Calculated properties

formula, symmetry, method, result
orthorhombic InSr2GeSe5, Cmc21, r2SCAN+rVV10, elastic stiffness C11 106 GPa; elastic stiffness C12 34.7 GPa; elastic stiffness C13 29.6 GPa; elastic stiffness C22 54.9 GPa; elastic stiffness C23 33.7 GPa; elastic stiffness C33 55.0 GPa
orthorhombic Au2PtCs5, Pbam, r²SCAN, cell volume per atom 45.4 Å³/atom